Task: estimate the transition-state theory on r2SCAN+rVV10 result for MoCl5 adsorbed on a full inhibitor layer of acetic acid (bound by AcOH + OH* → C2H3O2* + H2O; 3.9 per nm²) on a-Ta2O5 slab with 4.7 surface OH per nm² (1.27 nm² periodic slab model) (remark: not checked against measurements; one patch of a glass that a learned potential made; the slab has a lower form; with estimated vibrations).
Answer: lg(A/s⁻¹) for desorption of the undissociated molecule, T = 400 °C 17.4

Q: What does transition-state theory on r2SCAN+rVV10 give for H2 adsorbed on amorphous SiO2 with an OH density of 4.1 per nm², holding the product of O-H* + WCl5 → O-WCl4* + HCl (1.45 nm² periodic slab model) (remark: not checked against measurements; one patch of a glass that a learned potential made; the precursor's own reaction is doubtful; the slab has a lower form)?
A: The lg(A/s⁻¹) for desorption of the undissociated molecule, T = 250 °C is 12.5, the log10 of the molecular desorption rate constant in s⁻¹ at 150 °C is 12.7, the log10 of the molecular desorption rate constant in s⁻¹ at 250 °C is 12.7, the log10 of the molecular desorption rate constant in s⁻¹ at 350 °C is 12.6 and the log10 of the molecular desorption rate constant in s⁻¹ at 450 °C is 12.6.

Task: estimate the transition-state theory on r2SCAN+rVV10 result for H2 adsorbed on a full inhibitor layer of methanesulfonic acid (bound by MeSO3H → CH3SO3* + ½ H2; 5.6 per nm²) on bare TiN(100) (1.78 nm² cell) (remark: this method missed its lab check on layers' densities and losses).
Answer: lg(A/s⁻¹) for desorption of the undissociated molecule, T = 250 °C 12.5, log10 of the molecular desorption rate constant in s⁻¹ at 250 °C 12.9, log10 of the molecular desorption rate constant in s⁻¹ at 350 °C 12.8 and log10 of the molecular desorption rate constant in s⁻¹ at 450 °C 12.8

Q: What does transition-state theory on r2SCAN+rVV10 give for HfCl4 adsorbed on a full inhibitor layer of iodoethane (bound by EtI → C2H4* + I* + ½ H2; 2.7 per nm²), less one molecule per cell, on clean W(110) (1.48 nm² periodic slab model) (remark: not checked against measurements; the inhibitors move aside, over an unknown barrier; the reference layer relaxed to a lower form; with estimated vibrations)?
A: The lg(A/s⁻¹) for desorption of the undissociated molecule, T = 250 °C is 18.3 and the log10 of the molecular desorption rate constant in s⁻¹ at 250 °C is -0.4.